Computed values

Task: estimate the GFN1-xTB (tight binding) result for willemite-II silicon nitride (under an applied pressure of 16 GPa).
Answer: lowest optical phonon frequency at Γ (imaginary shown as negative) 226.1 cm^-1

Q: What does RPBE+D3 give for a two-dimensional (2D) nanosheet of GeSSe (-0.8% equibiaxial in-plane strain) (remark: doubtful)?
A: The ionization potential (IP) is 5.5 eV.

Task: estimate the DFT-r2SCAN result for low quartz (silica).
Answer: theoretical density 2.628 g/cc, mean nearest-neighbour distance 1.613 angstrom, a 4.924 angstrom, c lattice constant 5.423 angstrom and shortest Si nearest-neighbor distance 1.613 angstrom
Experimentally, it has a density of 2.6 g/cm³ (α-quartz, single crystal) and a = 4.913, c = 5.405 Å (α-quartz).

Q: What does DFT-PBEsol give for V3Mn3Sn2 (Pm) (+1% uniaxial deformation along [010]) (remark: doubtful)?
A: The volume is 14 A^3/atom.

Task: estimate the DFT-PBEsol result for Ca2ZnN2 (I4/mmm) ((001) plane strained biaxially by +0.8%).
Answer: directional harmonic mean hole mass ⟨1/m_h*⟩⁻¹ 0.765 mₑ, strain energy E_s 0.984 meV atom⁻¹ and average of the two in-plane principal stresses (tension taken as positive) 1.371 GPa

Q: What does DFT-PBEsol give for Ba2TaSnO6 (P4/mmm) ((001) plane strained biaxially by +4.5%, remaining dimensions unchanged)?
A: The mean nearest-neighbour distance is 2.228 angstrom.

Q: What does GFN1-xTB (tight binding) give for Si3Ge2Sn (P3m1) (-2% uniaxial deformation along [1-100])?
A: The volume is 24 A^3/atom.

Q: What does PBE+D3(BJ) give for CsAgF2 (R-3m)?
A: The calculated E_g is 1.9 eV.

Q: What does PBE+D3(BJ) give for MoSSe (P6_3mc) ((0001) plane strained biaxially by +1.5%)?
A: The a is 3.260 angstrom, the c lattice constant is 12.30 angstrom, the theoretical density is 6.072 g/cc, the mean nearest-neighbour distance is 2.454 angstrom, the smallest first-neighbour distance of molybdenum is 2.415 angstrom and the longest center-to-vertex distance in the Mo coordination polyhedron is 2.534 angstrom.

Task: estimate the HSEsol result for CsLiMn3O6 (C2).
Answer: calculated E_g 2.9 eV

Task: estimate the PET-OMat-S (machine-learned potential) result for D019 Mg3Sn.
Answer: volume 23 A^3/atom

Q: What does WC give for Pb3HfTi2O9 (P4/mmm)?
A: The calculated E_g is 1.6 eV.

Task: estimate the vdW-DF-cx result for PbCdS2 (P3m1) (with the lattice vectors of PbCdSe2).
Answer: calculated E_g 1.3 eV

Task: estimate the PBE+D3(BJ) result for TiSnS3Se (P3m1).
Answer: formation enthalpy -0.9 eV per atom

Q: What does DFT-PBEsol give for Sr2HfZrO6 (Pmm2) (under an applied pressure of 3 GPa) (remark: doubtful)?
A: The directional harmonic mean hole mass ⟨1/m_h*⟩⁻¹ is 1.322 mₑ.

Q: What does GW (G0W0@PBE) give for half-Heusler LiMgP (+1% uniaxial deformation along [110])?
A: The calculated minimum direct energy gap is 3.406 eV.

Task: estimate the DFT-PBE result for a sheet of InSbSeTe2 (-0.5% biaxial strain in its plane).
Answer: mean nearest-neighbour distance 2.945 angstrom, separation of the outermost nuclei along the surface normal 6.864 angstrom, smallest first-neighbour distance of antimony 2.987 angstrom and longest center-to-vertex distance in the Sb coordination polyhedron 3.025 angstrom

Q: What does DFT-PBE give for HfTiGe2Si2 (F222) ((001) plane strained biaxially by -2.4%)?
A: The longest center-to-vertex distance in the Hf coordination polyhedron is 2.850 angstrom and the lattice strain perpendicular to the (001) planes is 0.916 %.

Q: What does DFT-PBE give for Ge3Si11 (Imm2) (under an applied pressure of 6 GPa)?
A: The directional harmonic mean hole mass ⟨1/m_h*⟩⁻¹ is 0.204 mₑ.

Q: What does SCAN give for MnFePt (Cm) (remark: doubtful: it includes the strain energy of another functional's geometry)?
A: The formation enthalpy is -0.2 eV per atom.

Task: estimate the DFT-PBE result for titanium orthosilicate (P-42_1m).
Answer: mean electronic dielectric constant ε_∞ 5.890

Q: What does WC give for CsKO (F-43m) ((111) plane strained biaxially by +1.6%, remaining dimensions unchanged)?
A: The calculated minimum direct energy gap is 2.579 eV.

Q: What does DFT (LDA) give for a two-dimensional (2D) nanosheet of MnFeSSe (uniaxial strain ε_yy = +1.2%, y in-plane and ⊥ shortest lattice vector) (remark: doubtful)?
A: The workfunction is 4.7 eV.

Task: estimate the WC result for YInN2 (I4_1/amd).
Answer: directional harmonic mean hole mass ⟨1/m_h*⟩⁻¹ 0.639 mₑ

Q: What does DFT-r2SCAN give for NbMo5N6 (C2/m)?
A: The N(E) within ~0.4 eV of E_F is 0.425 states/eV per atom.

Task: estimate the DFT-PBE result for TiSi2 (Fm-3m).
Answer: magnetic moment per atom 0.0 Bohr magnetons per atom

Q: What does PBE+U give for Sr3CrO5 (I4/mcm)?
A: The volume is 15 A^3/atom.

Task: estimate the DFT-PBEsol result for tantalum pentoxide (Pmmn).
Answer: m_e* 0.41 mₑ

Task: estimate the rSCAN result for BaSrHf2O6 (Fm-3m).
Answer: m_e* 0.48 mₑ

Q: What does PET-MAD-S 1.6 (machine-learned potential) give for Ga4PAs3 (P3m1)?
A: The volume is 22 A^3/atom.

Task: estimate the DFT-PBEsol result for GaAlAsSb (P3m1).
Answer: formation enthalpy -0.2 eV per atom

Task: estimate the rigid-ion Morse (force field) result for Mg3Zn2O5 (R-3m) (remark: without LO-TO splitting).
Answer: highest phonon wavenumber at q = 0 (without LO–TO splitting) 722 cm^-1